Simulation summary

Crystal  Space group  Case  Method  Remark  Result
In-Ga-O in the amorphous phase (In:Ga at. ratio 3:1)  -  In atom (with a share of the trapped electrons; neighbours O at 2.11, 2.15 and 2.17 Å; nearest metal In at 2.71 Å; 2.01 Å from the defect) at an O vacancy holding one H (charge -1; as H on metal; the missing O was bonded to 2 In and 1 Ga; nearest metals In at 2.0 Å, In at 2.0 Å, In at 3.4 Å, In at 3.4 Å and In at 3.5 Å)  r²SCAN  such values missed their lab check, which had only other elements; a learned potential made the glass; metals trap two of the electrons, and in HSE06 such forms are almost never as stable as charge +1  C_Q (e²qQ/h) of ¹¹⁵In -471 MHz; quadrupole asymmetry parameter η 0.06
bare TiN(100) vs. amorphous SiO₂ (4.1 OH nm⁻²)  -  initial uptake of tricarbonyl(trimethylenemethane)ruthenium after the inhibitor benzotriazole (100 Pa; a layer with a one-molecule gap in each cell wherever it stays), precursor gas at 10 Pa  transition-state theory on optB88-vdW//r2SCAN+rVV10 (no better than guessing on published processes)  r2SCAN+rVV10 missed its lab check on sticking probabilities; first steps on ideal surfaces, not a film's selectivity; one patch of a glass that a learned potential made; the reference surface relaxed to a lower form; the slab has a lower form; this approach missed its lab check on selectivity; uptake on SiO2 may be too low; uptake on TiN(100) is rough  log10 of the uptake rate ratio, TiN(100) versus SiO₂, 150 °C -32.9; log10 of the uptake rate ratio, TiN(100) versus SiO₂, 250 °C -21.0
gaseous InCl(AsH3)⁻  -  doublet, anion of: (arsine)chloroindium  ωB97X-D3(BJ)  -  d(In–Cl) 2.627 angstrom; d(In–As) 3.274 angstrom; As–In–Cl angle 65 deg
AlMe2Cl adsorbed on bare tetragonal SrTiO3(001), SrO-ended  -  adsorbed as the whole molecule, 0.83 per square nanometre  RPBE-D3//r2SCAN+rVV10  not checked against measurements; the real surface's reconstruction is left out; counts from the monomer, though the vapour can be largely dimers  adsorption energy (negative if bound) -3.33 eV
single titanium adatom on suspended monolayer WS₂ (1H polytype) without defects  -  -  RPBE on r2SCAN+rVV10 geometries  not checked against measurements; a trap on the path costs more to leave; assumes that the spin changes freely  penetration barrier through the sheet from the landing site 3.27 eV
Mo(CO)₆/Ge(100) adsorption system, bare p(2×2) substrate with buckled dimers  -  adsorbed as the whole molecule, 0.78 per square nanometre  RPA+rSE@PBEsol//r2SCAN+rVV10  not checked against measurements; at best metastable, as a reacted form is lower in r2SCAN+rVV10  adsorption energy (negative if bound) -0.48 eV
an adlayer of CN on Ru(10-15)  -  1.35 nm² cell  rev-vdW-DF2  -  WF at 7.4 per nm² 5.99 eV; mean net charge per adsorbate from Bader analysis, coverage 7.4 per nm² -0.79 e; WF at 8.9 per nm² 6.70 eV; mean net charge per adsorbate from Bader analysis, coverage 8.9 per nm² -0.72 e
HfAl  Cmcm  Hf on Al's site  r²SCAN  -  relaxation volume in a 96-site supercell 8.7 Å^3